missing oxygen atom in the amorphous InGaZnO<sub>4</sub> network, number of atoms: 168, sample index: 7 / HISS + transition-state theory with r2SCAN prefactors (remark: a learned potential made the glass; not checked against measurements; corrected for the glass's own relaxation) / log10 of the effective defect diffusivity in cm²/s at 100 °C, Fermi level at the conduction band minimum, including trapping at charge 0 -25.8 / log10 of the effective defect diffusivity in cm²/s at 200 °C, Fermi level at the conduction band minimum, including trapping at charge 0 -20.4
hydrogen interstitial (H_i) in a-In-Sn-Zn-O with In:Sn:Zn = 3:1:2, average over samples / HSE06 (relaxed in HSE06) + transition-state theory with r2SCAN prefactors (remark: a learned potential made the glass; the activation energy is too high, to judge by measurements on In-Ga-Zn oxides) / log10 of the effective defect diffusivity in cm²/s at 100 °C, Fermi level at the conduction band minimum, including trapping at charge -1 -16.6 / log10 of the effective defect diffusivity in cm²/s at 200 °C, Fermi level at the conduction band minimum, including trapping at charge -1 -13.5 / log10 of the effective defect diffusivity in cm²/s at 300 °C, Fermi level at the conduction band minimum, including trapping at charge -1 -11.5 / log10 of the effective defect diffusivity in cm²/s at 400 °C, Fermi level at the conduction band minimum, including trapping at charge -1 -10.1